Computed values

crystal; system; theory; remark; result
clean Cu(111); "reaction [C5H4N]* + Ru(PhEt)(Et-chd) → [C5H4N]Ru(PhEt)* + Et-chd (Ru(PhEt)(Et-chd) = (1-ethyl-1,4-cyclohexadiene)(ethylbenzene)ruthenium) at a full inhibitor layer of pyridine (bound by pyridine → C5H4N* + ½ H2; 4.7 per nm²), less one molecule per cell,, 1.48 nm² cell, gas at 10 Pa"; transition-state theory on rev-vdW-DF2//r²SCAN+rVV10; "not checked against measurements; from a constrained structure, not a true saddle; with estimated vibrations"; "log10 of the net rate per site in s⁻¹ at 150 °C, for this reaction in the absence of competing ones -24.3; log10 of the net rate per site in s⁻¹ at 250 °C, for this reaction in the absence of competing ones -19.6; log10 of the net rate per site in s⁻¹ at 350 °C, for this reaction in the absence of competing ones -16.3"
(101) face of α-cristobalite (SiO2) bearing 4.9 NH2 groups per square nanometer; reaction N-H* + Hf(NEtMe)4 → N-Hf(NEtMe)3* + HNEtMe (Hf(NEtMe)4 = tetrakis(ethylmethylamido)hafnium), 1.63 nm² cell, gas at 10 Pa; transition-state theory on ωB97M-V//r²SCAN+rVV10; "r2SCAN+rVV10 missed its lab check on sticking probabilities; the slab has a lower form; the surface is metastable, as it has a lower form"; "log10 of the net rate per site in s⁻¹ at 150 °C, for this reaction in the absence of competing ones 0.6; log10 of the net rate per site in s⁻¹ at 250 °C, for this reaction in the absence of competing ones -0.5; log10 of the net rate per site in s⁻¹ at 350 °C, for this reaction in the absence of competing ones -1.3; log10 of the net rate per site in s⁻¹ at 450 °C, for this reaction in the absence of competing ones -1.8"
clean W(110); "reaction Mo(MeCp)(CO)2(NO) → Mo(MeCp)(CO)2(NO)* (between the inhibitors; Mo(MeCp)(CO)2(NO) = dicarbonyl(methylcyclopentadienyl)(nitrosyl)molybdenum) at a full inhibitor layer of butanethiol (bound by BuSH → C4H9S* + ½ H2; 6.1 per nm²), less one molecule per cell,, 1.48 nm² cell, gas at 10 Pa"; transition-state theory on rev-vdW-DF2//r²SCAN+rVV10; "not checked against measurements; from a constrained structure, not a true saddle; the reference layer relaxed to a lower form; the top may be a constrained point on the way into the layer; with estimated vibrations"; "log10 of the net rate per site in s⁻¹ at 150 °C, for this reaction in the absence of competing ones -15.0; log10 of the net rate per site in s⁻¹ at 250 °C, for this reaction in the absence of competing ones -12.5; log10 of the net rate per site in s⁻¹ at 350 °C, for this reaction in the absence of competing ones -10.8"
hydroxyl-covered (-111) face of monoclinic-phase HfO2 with 2.3 singly coordinated and 2.3 bridging OH species per nm²; "reaction C4H9S* + H* → BuSH at a full inhibitor layer of butanethiol (bound by BuSH + OH* → C4H9S* + H2O; 3.8 per nm²), 1.31 nm² cell"; transition-state theory on HSE06-D3(BJ)//r²SCAN+rVV10; "r2SCAN+rVV10 missed its lab check on layers' densities and losses; the loss may only thin the layer; the saddle may be that of another motion"; "log10 of the net rate per site in s⁻¹ at 150 °C, for this reaction in the absence of competing ones -5.3; log10 of the net rate per site in s⁻¹ at 250 °C, for this reaction in the absence of competing ones -0.7; log10 of the net rate per site in s⁻¹ at 350 °C, for this reaction in the absence of competing ones 2.3; log10 of the net rate per site in s⁻¹ at 450 °C, for this reaction in the absence of competing ones 4.5"
bare TiN(100) slab; "reaction [C4H10Si]H* + Ru(EtCp)2 → [C4H10Si]Ru(EtCp)* + EtCpH (Ru(EtCp)2 = bis(ethylcyclopentadienyl)ruthenium) at a full inhibitor layer of butylsilane (bound by SiH3(nBu) → SiC4H11* + ½ H2; 5.6 per nm²), 1.78 nm² cell, gas at 10 Pa"; transition-state theory on rev-vdW-DF2//r²SCAN+rVV10; "not checked against measurements; from a constrained structure, not a true saddle; other bonds change too; the final products' energy is unknown; with estimated vibrations"; "log10 of the net rate per site in s⁻¹ at 150 °C, for this reaction in the absence of competing ones -88.1; log10 of the net rate per site in s⁻¹ at 250 °C, for this reaction in the absence of competing ones -71.4; log10 of the net rate per site in s⁻¹ at 350 °C, for this reaction in the absence of competing ones -60.1"